When an ordered alloy with Ni substituting for 1 of 16 Mo atoms in Mo (space group #229) (neutral Mo15Ni supercell, space group Pm-3m) is calculated with r2SCAN (remark: good to about 1 Å³), the volume change per Ni atom relative to the pure host is -4.1 Å3.